First-principles data

Calculations on substitutional F at the O site in low-density amorphous InGaZnO₄ (ρ = 5.53 g/cm³) (at an O site originally bonded to Zn at 1.82 Å, Ga at 1.90 Å, In at 2.21 Å, In at 2.49 Å) with HSE06 (relaxed in HSE06) (remark: a learned potential made the glass; not checked against measurements; one site in one model; includes a lasting rearrangement of the glass) yield a (+1/−1) charge transition level below the CBM of -0.38 eV. Calculations on the reaction phenol → OPh* + H* (by O-H scission, opening one of the surface's Si-O bonds) on methylated amorphous SiO₂ with 2.8 Si-CH₃/nm² and 1.4 OH/nm² (model of SiOCH) (1.45 nm² cell) with optB88-vdW//r2SCAN+rVV10 (remark: r2SCAN+rVV10 missed its lab check on barriers; one patch of a glass that a learned potential made; the slab may have a lower form) yield an activation energy from the adsorbed state of 1.27 eV and a transition-state energy relative to the separated reactants of 0.25 eV.